Calculations on an Al_i center in 4H-carborundum (P63mc, No. 186) (4H, q = +1) with PBEsol (remark: from a small supercell, whose images affect the defect strongly) yield a distance between Al and its 2 nearest Si neighbours of 2.37 Å, a spring constant along the Al–Si axis for each of the 2 nearest Si atoms of 9.2 eV/Å², a distance from Al to each of its 3rd to 4th closest Si neighbors of 2.40 Å, a spring constant for stretching between aluminum and the 3rd to 4th closest silicon atoms of 8.0 eV/Å², a d(Al–Si) for the 5th nearest Si atom of 2.45 Å and a spring constant along the line from aluminum to the 5th closest silicon atom of 6.4 eV/Å².